Calculations on the point defect Li_Al in CsCl-type ruthenium aluminide (substitution level 1/16) with r²SCAN+SOC yield a DOS near EF (about ±0.4 eV) of 0.795 states/eV per atom.
Calculations on Pb substituting for Ta in TaS2 (R-3m) (1 in 8) with rVV10 yield a DOS near EF (about ±0.4 eV) of 0.470 states/eV per atom.
With vdW-DF2, we obtain for B2 GaCo (Pm3̄m) a DOS near EF (about ±0.4 eV) of 0.633 states/eV per atom.
With DFT (LDA), we obtain for Nb4CuSi (P4/mcc) a DOS near EF (about ±0.4 eV) of 0.889 states/eV per atom.
With MS-B86bl, we obtain for Ru₆GaGe (ruthenium gallium germanide) (P6̄m2) (remark: doubtful: the average over energy may be far from the value at the Fermi level itself, and can even change the other way) a DOS near EF (about ±0.4 eV) of 1.290 states/eV per atom.
Calculations on Zr₃Ru₄Ga intermetallic (R3̄m) with DFT (r2SCAN) yield a DOS near EF (about ±0.4 eV) of 0.378 states/eV per atom.
With DFT (r2SCAN), we obtain for the point defect Zn_Al in Sr₃ZrAl₂O₉ (strontium zirconium aluminum oxide) (P3̄m1) (substitution level 1/4) a DOS near EF (about ±0.4 eV) of 0.634 states/eV per atom.
Calculations on Mg₄Pt₂Ag₅Pd intermetallic (Cm) with HISS yield a DOS near EF (about ±0.4 eV) of 0.260 states/eV per atom.
Calculations on the point defect Pd_Pt (site 2 of 3) in ZrTi₄Pt₃Si₈ (zirconium titanium platinum silicide) (Pm) (substitution level 1/6) with DFT-PBEsol yield a DOS near EF (about ±0.4 eV) of 0.537 states/eV per atom.
With hybrid DFT (HSE06), we obtain for the point defect Au_Pd in Ni₃PdGeSi₃ (R3) (substitution level 1/4) a DOS near EF (about ±0.4 eV) of 0.291 states/eV per atom.
Calculations on the point defect V_Hf (q = 0) in HfNi₂As₂ (hafnium nickel arsenide) (P3̄m1) (supercell size: 30 atoms) with hybrid DFT (HSE06) yield a DOS near EF (about ±0.4 eV) of 0.394 states/eV per atom.
With SOGGA, we obtain for the point defect Mo_Mn (site 1 of 2) in WMn₂ intermetallic (P6₃/mmc) (substitution level 1/24) a DOS near EF (about ±0.4 eV) of 1.274 states/eV per atom.
With DFT (LDA), we obtain for the point defect Hf_Co in hcp cobalt (P6₃/mmc) (substitution level 1/36) a DOS near EF (about ±0.4 eV) of 1.170 states/eV per atom, a spin polarization around the Fermi energy of -36.87 % and a maximum spin magnetic moment on a single atom of 1.612 μB.
With DFT-PBEsol, we obtain for the point defect V_P (q = 0) in CaPtP (calcium platinum phosphide) (P3̄m1) (supercell size: 54 atoms) a DOS near EF (about ±0.4 eV) of 0.520 states/eV per atom.
Calculations on Pd₂Cu₃ intermetallic (C2/m) with WC yield a DOS near EF (about ±0.4 eV) of 0.409 states/eV per atom.
Calculations on the point defect P_Se (next to 2 Sc and 4 Y) in YScSe₂ (yttrium scandium selenide) (P4/mmm) (substitution level 1/16) with hybrid DFT (HSE06) yield a DOS near EF (about ±0.4 eV) of 0.486 states/eV per atom.
With DFT (r2SCAN), we obtain for the point defect V_Sb (q = 0) in ZrNbSb (zirconium niobium antimonide) (Pnma) (supercell size: 24 atoms) a DOS near EF (about ±0.4 eV) of 0.567 states/eV per atom.
With v2-sregTM, we obtain for the point defect Al_Sn in Ti₂NbSn intermetallic (Fm3̄m) (substitution level 1/8) a DOS near EF (about ±0.4 eV) of 0.804 states/eV per atom.
With r²SCAN+SOC, we obtain for the point defect Ca_Ba in BaLaTe₂ (barium lanthanum telluride) (R3m) (substitution level 1/7) a DOS near EF (about ±0.4 eV) of 0.522 states/eV per atom.
Calculations on a neutral Y vacancy (14-fold site) in Y3Au2Ag (P4/mmm) (24-atom cell) with DFT (r2SCAN) yield a DOS near EF (about ±0.4 eV) of 0.682 states/eV per atom.
With hybrid DFT (HSE06), we obtain for the point defect N_C (next to 2 Tc and 4 U) in UTcC₂ (uranium technetium carbide) (Pnma) (doped with 12.5% nitrogen) a DOS near EF (about ±0.4 eV) of 0.655 states/eV per atom.
Calculations on the point defect V_Ba (q = 0) (next to 10 Au and 2 Cu) in Ba₂Au₃Cu intermetallic (Fmmm) (supercell size: 36 atoms) with DFT (r2SCAN) yield a DOS near EF (about ±0.4 eV) of 0.318 states/eV per atom.
Calculations on Zn substituting for Ni (next to 4 Al and 8 Ni) in Ni5Al3 (Cmmm) (1 in 20) with DFT (LDA) yield a DOS near EF (about ±0.4 eV) of 0.480 states/eV per atom.
With DFT-PBEsol, we obtain for the point defect Se_Nb (q = 0) in Ni₂NbTe₂Se (P1̄) (supercell size: 36 atoms) a DOS near EF (about ±0.4 eV) of 0.623 states/eV per atom.